DFT results

- CaAgBi (P63mc), Bi vacancy, in the growth that favours it most: r²SCAN+rVV10 with HSE06 band edges (remark: further charges may be stable) ΔE_f(q = +1) with the Fermi energy at the VBM 2.36 eV, ΔE_f(q = 0) with the Fermi energy at the VBM 2.30 eV, ΔE_f(q = -1) with the Fermi energy at the VBM 2.44 eV